First-principles data

Stillinger-Weber (force field) gives ordered CdS0.5Se0.5 (space group Cm) (ordered, space group Cm, 50% unlike pairs) a total energy minus that of the Cm configuration in which 44% of pairs are unlike of -0.776 meV per atom.